Q: What does optB88-vdW give for the HgAsP (11-20) surface [R3m, no. 160] (3.5 Å thick film) (remark: doubtful: it includes the strain energy of another functional's geometry)?
A: The specific surface energy is 0.50 J/m2.

Q: What does HSE12s give for the (110) facet of silver phosphide (Ag<sub>8</sub>P) [I4/mmm, no. 139] (12.1 Å thick film) (remark: doubtful: it includes the strain energy of another functional's geometry)?
A: The specific surface energy is 0.87 J/m2.

Q: What does SOGGA give for the (110) facet of Ti-Cu compound Ti<sub>3</sub>Cu [P4/mmm, no. 123] (4.0 Å thick film) (remark: doubtful: it includes the strain energy of another functional's geometry)?
A: The specific surface energy is 1.99 J/m2.

Task: estimate the HSE06 result for the (010) facet of cadmium mercury oxide (Cd<sub>5</sub>HgO<sub>6</sub>) [C2/m, no. 12] (15.0 Å thick film) (remark: doubtful: it includes the strain energy of another functional's geometry).
Answer: specific surface energy 1.37 J/m2

Q: What does r²SCAN give for the YAsSe (010) surface [Pnma, no. 62] (7.7 Å thick film)?
A: The specific surface energy is 0.87 J/m2.

Task: estimate the BEEF-vdW result for the (101) surface of Lu2Cu2In [P4/mbm] (9.8 Å film) (remark: doubtful: it includes the strain energy of another functional's geometry).
Answer: specific surface energy 1.30 J/m2

Task: estimate the LDA result for the (110) facet of manganese aluminum silicide (Mn<sub>2</sub>AlSi) [P4/mmm, no. 123] (4.1 Å thick film) (remark: doubtful: it includes the strain energy of another functional's geometry).
Answer: specific surface energy 2.01 J/m2

Task: estimate the optB88-vdW result for the (100) surface of HfTaAu [P4/nmm] (10.3 Å film) (remark: doubtful: it includes the strain energy of another functional's geometry).
Answer: specific surface energy 2.30 J/m2